A vacancy on the Si sublattice in hafnon (HfSiO4) (charge +2, spin 2, about Cs symmetry, nucleus: O with 1 Si at 1.65 Å and 2 Hf at 2.15 to 2.25 Å, 2.59 Å from the atom with the most spin) was studied in hybrid DFT (HSE06) (remark: a lower, rearranged state exists; the state is in doubt), where its principal component of A(¹⁷O) with the smallest absolute value equals 2.19 MHz, its ¹⁷O HFC principal value A_ii (second largest in magnitude) equals -11.5 MHz, its largest-magnitude principal value of the ¹⁷O hyperfine tensor equals -11.9 MHz and its core-polarization contribution to the ¹⁷O isotropic hyperfine coupling constant equals 7.71 MHz.